formula; case; functional; remark; zero-point correction to the barrier [eV]; rate prefactor (300 °C) [s⁻¹]
inward migration of sulfur at the aluminum-terminated θ-CuAl₂(001) surface; 1.4 S atoms/nm², from its most stable site on the surface to that 2.15 to 5 Å deep; rev-vdW-DF2; "not checked against measurements; rough, as the saddle is mainly a motion of other atoms"; -0.01; 4.5e+12